| Compound | System | Method | Remark | Average Cl–C ICOHP of added Cl bonded to 1 C [eV] | Mean ICOBI per Cl–C bond, added Cl with 1 C neighbours |
|---|---|---|---|---|---|
| diamond(111), with one H on each top C atom, after replacing 18.3 H per nm² by Cl | 0.88 nm² slab cell | r2SCAN+rVV10 | a rebuilt layer, which a real surface needn't reach; from a provisional projection | -7.21 | 0.91 |